We ran r²SCAN+rVV10 on a (112̄0)-oriented rhombohedral CdInSbTe surface (R3m) (CdInSbTe-terminated, with CdInSbTe beneath) and found that its perpendicular relaxation of the outermost tellurium atoms away from the slab's central plane is 0.17 Å, its perpendicular relaxation of the outermost indium atoms away from the slab's central plane is -0.59 Å, its perpendicular relaxation of the outermost antimony atoms away from the slab's central plane is 0.35 Å and its perpendicular relaxation of the outermost cadmium atoms away from the slab's central plane is -0.56 Å.